DFT results

[PBEsol] (0001) surface of β-Si3N4 bearing 6.0 NH2 and 6.0 NH per square nanometer, band of the antisymmetric deformation of CH3 bonded to N (mixed with the antisymmetric deformation of CH3 bonded to C; 4 modes per cell) at the reacting site after the step N-H* + Mo(NtBu)2(NMe2)2 → N-Mo(NtBu)2(NMe2)* + HNMe2, 1.5 nm² cell (remark: such values missed their lab check in r2SCAN+rVV10; the product may have lower forms): intensity-weighted average harmonic wavenumber = 1403 cm⁻¹
[PBEsol] α-cristobalite SiO2(101) slab bearing 4.9 single silanols (≡Si-OH) per square nanometer of surface, band of the Si-O stretch of OH bonded to Si (mixed with the motion of the slab's own bonds; one mode per cell) at the reacting site after the step O-HfCl3* + H2 → O-HfHCl2* + HCl (earlier: HfCl4 binds at O-H and loses Cl as HCl), 1.6 nm² cell (remark: such values missed their lab check in r2SCAN+rVV10; the product may have lower forms): harmonic vibrational wavenumber ν̃ = 919 cm⁻¹
[r2SCAN+rVV10] uncovered (0001) face of ruthenium, band of the antisymmetric deformation of CH3 bonded to N (the lower in wavenumber of 2 such; one mode per cell) at the reacting site after the step NMe2* → MeN=CH2* + H* (earlier: NMe2 is adsorbed alone), 1.0 nm² cell (remark: such values missed their lab check in r2SCAN+rVV10; the product may have lower forms): harmonic vibrational wavenumber ν̃ = 1422 cm⁻¹, harmonic frequency with H replaced by D = 1023 cm⁻¹
[r2SCAN] alpha-quartz GeO2, N–Al complex (N_O–Al_Ge), charge +1, C1 symmetry, further mode above the host's phonon bands: the only one, largest on an O with 1 Al and 1 Ge as neighbours: ω_harm = 1041 cm⁻¹